{"compound": "Mg2NbN3", "space_group": "No. 14", "system": "(131) surface", "method": "r²SCAN", "surface energy per unit area [J/m^2]": 1.2}
{"compound": "Ti6C5", "space_group": "No. 12", "system": "dilute Ga impurity", "method": "r²SCAN", "solution enthalpy ΔH_sol of gallium [eV]": 2.50, "solution enthalpy ΔH_sol of Ga at the solid solubility limit [eV]": 3.55, "volume change per Ga solute atom [Å3]": 11.9}
{"compound": "MgInAlO4", "space_group": "Cmcm", "method": "r²SCAN", "incompressibility [GPa]": 165}
{"compound": "β-Ge3N4", "space_group": "No. 176", "method": "r²SCAN", "incompressibility [GPa]": 199, "measured": "bulk modulus = 218 GPa (β)"}
{"compound": "Tl2GeF6", "space_group": "No. 225", "method": "HSE06", "calculated lowest direct bandgap [eV]": 6.03, "calculated SOC-corrected band gap [eV]": 5.83}
{"compound": "CdZnSi2As4", "space_group": "No. 82", "system": "Sb dopant on a Si site (Sb_{Si})", "method": "the study of a defect (r2SCAN, against HSE06's band edges)", "formation energy of the defect with the Fermi level at mid-gap, under growth conditions that favour it [eV]": 0.86, "defect formation energy at mid-gap on the lowest-energy site under the most favorable growth conditions [eV]": 0.86}
{"compound": "MgAu14In", "space_group": "No. 38", "system": "neutral vacancy on the In sublattice (V_{In}), In-rich growth conditions", "method": "r²SCAN", "formation energy E_f [eV]": 1.0}
{"compound": "Nb5N6", "space_group": "P63/mcm", "system": "interstitial N", "method": "r²SCAN", "interstitial nitrogen binding energy [eV]": -3.43, "relaxation volume of one N interstitial [Å3]": 7.8, "net cell magnetic moment change ΔM for one added N atom [μB]": 0.00}
{"compound": "CuHg2BSe4", "space_group": "No. 82", "method": "HSE06", "calculated lowest direct bandgap [eV]": 0.76, "calculated SOC-corrected band gap [eV]": 0.66}
{"compound": "Ni5SnO4(BO3)2", "space_group": "Pnma", "system": "neutral O vacancy, O-rich", "method": "r2SCAN+U", "formation energy E_f [eV]": 4.5}
{"compound": "FeIrBr6", "space_group": "No. 163", "method": "r2SCAN+U+rVV10", "theoretical density [g/cm^3]": 5.68, "energy relative to the most stable decomposition products [meV per atom]": -3}
{"compound": "Rb3PS4", "space_group": "No. 62", "method": "r2SCAN+rVV10", "modulus of rigidity [GPa]": 10, "Young's modulus [GPa]": 25}
{"compound": "InAl2P3", "space_group": "No. 44", "method": "the study of doping limits (r2SCAN, against HSE06's band edges)", "p-type Fermi-level pinning energy above the valence-band maximum [eV]": -0.17, "CBM energy minus n-type Fermi-level pinning energy [eV]": -0.50, "larger of the n-type and p-type doping limits [eV]": -0.17}
{"compound": "Ti6Ga2N", "space_group": "No. 164", "method": "r²SCAN", "modulus of rigidity [GPa]": 72, "Young's modulus [GPa]": 184}
{"compound": "SbSe2", "space_group": "No. 12", "method": "rev-vdW-DF2", "volume [A^3/atom]": 27}
{"compound": "ZrMo2O8", "space_group": "No. 198", "method": "DD-r2SCANH with spin-orbit coupling", "DD-r²SCANH direct–fundamental gap difference Eg,dir − Eg [eV]": 0.10}